formula & symmetry & system & functional & remark & result & expt. \\
\hline
InGaScAl$_{3}$N$_{6}$ & Cm, No. 8 & - & PET-OMat-S (machine-learned potential) & doubtful: the cell and its end members may not have kept one structure & enthalpy of mixing ΔH$_{mix}$ from the Cm end members InGaAl$_{4}$N$_{6}$ and InGaSc$_{4}$N$_{6}$ 17.36 meV/atom & - \\
GaAlPAs(11$\bar{2}$0) surface & P3m1, No. 156 & 7.9 Å thick film & HSE06@PBE & - & calculated lowest direct band-gap energy E$_{dir}$ 2.388 eV & - \\
Zr$_{3}$CN$_{2}$ & P$\bar{3}$m1, No. 164 & neutral C-site vacancy, 24-atom supercell, referenced to the pure elements & PBEsol & - & ΔE$_{f}$ 1.66 eV & - \\
Ta$_{4}$Mo$_{2}$SiCN$_{4}$ & Imm2, No. 44 & - & PBEsol & - & mean density of states in a window of roughly ±0.4 eV centred on E$_{F}$ 0.354 states/eV per atom & - \\
ZrSnS$_{4}$ & P2/m, No. 10 & 2D slab, 1-layer & rev-vdW-DF2 & - & cleaving energy 0.30 J m⁻² & - \\
T′-La$_{2}$CuO$_{4}$(100) surface & I4/mmm, No. 139 & 8.0 Å thick film & PBE & - & calculated band-gap energy 0.00 eV & - \\
β-GaS & P63/mmc & sheet, 2 layers & r²SCAN+D3(BJ) & - & E$_{vac}$ − E$_{CBM}$ 3.87 eV & - \\
LuReNiAl & F-43m & (110) surface, 4.4 Å film & PBE & - & mean density of states in a window of roughly ±0.2 eV centred on E$_{F}$ 0.951 states/eV per atom & - \\
CsC$_{8}$(10$\bar{1}$0) surface & P6/mmm, No. 191 & 4.3 Å thick film & PBEsol & - & ⟨d$_{NN}$⟩ 1.487 Å; z$_{max}$ − z$_{min}$ of the slab's atomic positions 3.583 Å; minimum interatomic distance 1.242 Å & - \\
Ba$_{2}$PdO$_{3}$ & Immm, No. 71 & neutral Pd-site vacancy, 30-site supercell & PBE & - & average outward displacement of the defect's nearest neighbors 0.279 Å; max. displacement of host atoms 0.345 Å & - \\
TiHfCN & P4/mmm, No. 123 & - & PBE & - & lowest zone-center optical phonon frequency (negative if imaginary) 218.3 1/cm & - \\
AgCrSeTe & R3m, No. 160 & - & PBEsol & - & net spin moment 0.75 μ_B/atom & - \\
Si3C & R3m & (11-20) surface, 13.2 Å film & r2SCAN & - & mean density of states in a window of roughly ±0.2 eV centred on E$_{F}$ 0.205 states/eV per atom & - \\
Cd3SeTe2 & Imm2 & (100) surface, 6.8 Å film & HSE06@PBE & - & calculated lowest direct band-gap energy E$_{dir}$ 2.242 eV & - \\
CuAu-ordered InGaP$_{2}$ & P$\bar{4}$m2, No. 115 & Si on the In site, 1-in-8 replacement & PBEsol & - & lattice constant a 3.972 Å; lattice parameter c 5.657 Å; doped-site bond distance d$_{avg}$, averaged over the 4 nearest neighbours 2.293 Å; change in average atomic volume -1.434 % & - \\
TiB & Pnma & (001) surface, 6.8 Å film & PBEsol & - & surface formation energy 3.41 J m⁻² & - \\
Sn$_{2}$SiGeO$_{8}$ & Immm, No. 71 & - & HSE06 & - & calculated band-gap energy 3.72 eV & - \\
rutile MoO2 & P42/mnm & (001) surface, 4.8 Å film & PBE & - & electron work function 3.21 eV & MoO2 (P21/c): work function 5.9 eV (photoemission spectroscopy) \\
beta-InGaO$_{3}$(001) surface & - & 5.9 Å thick film & PBE & - & calculated band-gap energy 0.78 eV & bulk InGaO3 (β-Ga2O3 type, C2/m): band gap 3.3 eV (approximate) \\
GeBiSbTe4 & R3m & 2D sheet, 2-layer stack & LDA & doubtful & E$_{vac}$ − E$_{CBM}$ 4.53 eV & - \\
CdInGaSe4 & I-4 & Zn substituting for Ga, 1 in 5 & LDA & doubtful: it includes the strain energy of another functional's geometry & energy of substitution 1.06 eV & - \\
Si$_{2}$CGe & P3m1, No. 156 & - & PBEsol & - & lattice constant a 3.378 Å; lattice parameter c 18.05 Å & - \\
CsCl-type CoAl(110) surface & - & 22.2 Å thick film & PBE & - & surface formation energy 2.12 J m⁻² & - \\
RbFe$_{2}$As$_{2}$(101) surface & I4/mmm, No. 139 & 3.6 Å thick film & PBEsol & - & ⟨d$_{NN}$⟩ 2.534 Å; z$_{max}$ − z$_{min}$ of the slab's atomic positions 2.686 Å; minimum interatomic distance 2.301 Å & - \\
HfZrGe$_{2}$O$_{8}$ & P422, No. 89 & - & r2SCAN & - & crystallographic density D$_{x}$ 7.343 g/cm^3; ⟨d$_{NN}$⟩ 1.855 Å; lattice constant a 5.113 Å; lattice parameter c 4.697 Å; mean Ge–neighbor distance (4 nearest neighbors) 1.787 Å & - \\
tetragonal LaC$_{2}$ & - & S on the C site, 1-in-16 replacement & AM05 & - & mean density of states in a window of roughly ±0.4 eV centred on E$_{F}$ 0.322 states/eV per atom & - \\
La4HfZr2O12 & R-3 & - & PBE & - & electron effective mass 1.38 m_e & - \\
WC-type TaN & - & neutral interstitial C, -1% biaxial (0001) strain, 36-atom supercell, Ta-rich conditions & PBEsol & - & ΔE$_{f}$ 6.36 eV & - \\
rhombohedral Sb2Se3 & R-3m & sheet, 2 layers & PBE+D3(BJ) & - & cleaving energy 0.42 J m⁻² & - \\
In5GaP2As4 & Pm & - & MACE-MPA-0 (machine-learned potential) & - & Hill-averaged shear modulus G$_{H}$ 24.24 GPa; polycrystalline Young's modulus (Hill) 63.68 GPa; Hill-averaged Poisson ratio 0.313; H$_{V}$ (empirical estimate) 3.660 GPa; polycrystalline longitudinal sound velocity 4.208 km/s; polycrystalline shear wave velocity 2.194 km/s & - \\
Ga4AlAs5 & Imm2 & - & r2SCAN & - & electron effective mass 0.07 m_e & - \\
fcc Ir(110) surface & - & 6.8 Å thick film & PBE & - & surface formation energy 2.85 J m⁻² & - \\